compound, symmetry, system, theory, remark, result
hydroxylated monoclinic HfO2 (-111) facet with 2.3 terminal OH and 2.3 μ-OH groups per nm², -, "C atom (in CH3O3S; bonded to 3 H and S) of reacted MeSO3H (split into CH3O3S (on Hf) and H (on O)), areal coverage of 0.76 per square nanometer", HSE06 ΔSCF on r2SCAN+rVV10 geometries, not checked against measurements; other products may be lower, C 1s XPS chemical shift vs. gas-phase CH3SO3H (C bonded to 3 H and S) -1.45 eV
Si2N2O, Cmc21, "Al on Si's site next to a vacancy of O, charge 0, spin 1/2, about C1 symmetry", r2SCAN on HSE06 geometries, this charge is never the stable one, combined contribution of all aluminum atoms to the net spin magnetisation 0.20 electrons; combined contribution of all nitrogen atoms to the net spin magnetisation 0.32 electrons; combined contribution of all oxygen atoms to the net spin magnetisation 0.03 electrons; combined contribution of all silicon atoms to the net spin magnetisation 0.46 electrons
amorphous indium zinc oxide with an atomic In:Zn ratio of 1:5, -, "O atom (bonded to 4 Zn; 3.31 Å from the defect) at interstitial H (charge +1; as a hydroxyl; nearest metals Zn at 2.4 Å, Zn at 2.5 Å, Zn at 2.6 Å, Zn at 2.6 Å and Zn at 2.7 Å)", LAK on r2SCAN geometries, such values missed their lab check; a learned potential made the glass; includes a lasting rearrangement of the glass, C_Q (e²qQ/h) of ¹⁷O -2.15 MHz
amorphous InGaZnO4 of low density (5.24 g/cm³), -, "In atom (bonded to 6 O at 2.08 to 2.26 Å), defect-free, quenched sample 6", r2SCAN with semicore states, "such values missed their lab check, which had only other elements; a learned potential made the glass", ¹¹⁵In quadrupole coupling C_Q (eQV_zz/h) -224 MHz